DFT results

Q: What does rev-vdW-DF2 give for trimethyl(methylcyclopentadienyl)platinum on clean titanium (0001) (coverage 0.84 × 10¹⁴ cm⁻², molecular state) (remark: the program warned about an electronic state; partly dissociated, with a bond stretched by over 18%; at best metastable, as a reacted form is lower in r2SCAN+rVV10)?
A: The shortest bond from adsorbate Pt to surface Ti is 2.62 Å.